Calculated properties

Q: What does PBEsol give for orthorhombic Cd2Mg2S3Se in Pmm2, #25?
A: The orientationally averaged effective hole mass (harmonic average) is 0.467 m0, the GH is 42.08 GPa, the E_VRH is 106.8 GPa, the highest Γ-point phonon frequency of the simulation cell is 274.2 1/cm, the alloy formation enthalpy from the Pmmn parent compounds MgCdS2 and MgCdSe2 is 12.98 meV per atom and the VRH Poisson's ratio is 0.269.

Q: What does rVV10 give for WHf3Te8 in P-6m2?
A: The lowest zone-centre optic mode frequency (negative when imaginary) is 10.94 1/cm.

Q: What does LDA give for trigonal Al2Cu2Ga in P-3m1, #164?
A: The mean atomic volume is 14 Å3/atom.

Task: estimate the HISS result for orthorhombic BaGe6Pt2Sr in Amm2, #38.
Answer: calculated electronic band gap 0.0 eV

Task: estimate the MACE-MPA-0 (machine-learned potential) result for cubic AgAu4Zr in F-43m, #216 (constrained to the ZrAgCu4 lattice).
Answer: lowest zone-centre optic mode frequency (negative when imaginary) -82.09 1/cm

Task: estimate the HSE06 result for trigonal ordered Ga0.5Al0.5As in P3m1, #156 ((0001) in-plane biaxial strain of +1.5%).
Answer: calculated minimum direct band gap 1.385 eV

Q: What does LMBJ give for Ba2PdSe in R-3m (remark: doubtful)?
A: The orientationally averaged effective hole mass (harmonic average) is 0.518 m0.

Task: estimate the PBEsol result for ScIn2AlN4 in P2/m (remark: without LO-TO splitting).
Answer: top zone-centre optical mode 635 1/cm

Task: estimate the PBEsol result for Mg2Zn3S4Se in I-4m2.
Answer: mean atomic volume 21 Å3/atom

Task: estimate the r2SCAN+SOC result for hexagonal Ag3Cu2In in P-6m2, #187.
Answer: electronic density of states near the Fermi level (within about 0.2 eV) 0.227 states/eV per atom

Task: estimate the PBEsol result for Ge7STe6 in R-3m.
Answer: lowest zone-centre optic mode frequency (negative when imaginary) -96.15 1/cm

Q: What does r2SCAN give for Sc2Pt4Cu2B in I4/mmm?
A: The calculated electronic band gap is 0.0 eV.